Simulation summary

1. GeZn$_2$PAs in P4mm: PBE theoretical energy band gap 0.00 eV